Simulation summary

| compound | case | method | remark | harmonic frequency [cm-1] |
|---|---|---|---|---|
| low-cristobalite SiO2(101) (single-silanol coverage: 4.9 nm⁻²) | band of the antisymmetric C-H stretch of CH3 bonded to C (the lower in wavenumber of 2 such; one mode per cell) at the reacting site after the step O-MoCl4* + BEt3 → O-MoEtCl3* + BEt2Cl (earlier: MoCl5 binds at O-H and loses Cl as HCl), A_cell = 1.6 nm² | rev-vdW-DF2 | such values missed their lab check in r2SCAN+rVV10; the product may have lower forms | 2966 |